r2SCAN+rVV10 run on AgBSe2 (P-1, No. 2) finished: valence-band hole effective mass at an angle of 9° to a = 0.67 mₑ, effective hole mass at 15 degrees from the direction perpendicular to the a–c plane = 2.0 mₑ, valence-band hole effective mass at an angle of 25° to the reciprocal axis c* = 4.5 mₑ
r²SCAN run on Ag2ZrSe3 (P1, No. 1) finished: hole eff. mass (16° from [101]) = 0.69 mₑ, effective hole mass at 17 degrees from the direction perpendicular to the a–c plane = 0.99 mₑ, hole eff. mass (23° from [10−1]) = 2.0 mₑ
r²SCAN run on KLi2TlF6 (R3, No. 146) finished: hole effective mass m_h* in the (001) plane = 14 mₑ, m_h* along c = 16 mₑ
r2SCAN+rVV10 run on C4H8ClLiO2 (P2_12_12_1, No. 19) finished: m_h* along c = 10 mₑ, effective mass of holes in the a direction = 14 mₑ, b-axis hole effective mass = 20 mₑ
r2SCAN+U run on RbMn(NO2)3 (R3, No. 146) finished: hole effective mass m_h* in the (001) plane = 7.3 mₑ, m_h* along c = 4.9 mₑ
r2SCAN+rVV10 run on C6H10O5 (P21) finished: hole band mass in a direction inclined at 19° to [001] = 4.4 mₑ, b-axis hole effective mass = 11 mₑ, hole effective mass at 19 degrees from the direction perpendicular to the bc plane = 17 mₑ
r²SCAN run on Er2Ti2O5S2 (I4/mmm, No. 139) finished: hole effective mass m_h* in the (001) plane = 0.53 mₑ
r2SCAN+rVV10 run on Fr4HBr3 (Cmmm, No. 65) finished: m_h* along c = 4.0 mₑ, b-axis hole effective mass = 11 mₑ, effective mass of holes in the a direction = 26 mₑ
r2SCAN+rVV10 run on CsTlNbCl6 (C2/c, No. 15) finished: b-axis hole effective mass = 3.2 mₑ, effective hole mass m_h along the reciprocal axis a* = 3.8 mₑ
r2SCAN+rVV10 run on TlGdS2 (P6_3/mmc, No. 194) finished: hole effective mass m_h* in the (001) plane = 0.65 mₑ, m_h* along c = 0.24 mₑ
r2SCAN+rVV10 run on C2H8N10 (P2_1/c, No. 14) finished: effective mass of holes in the a direction = 2.3 mₑ
r2SCAN+rVV10 run on C10H17NO6 (P2_1, No. 4) finished: b-axis hole effective mass = 9.5 mₑ, effective mass of holes in the a direction = 13 mₑ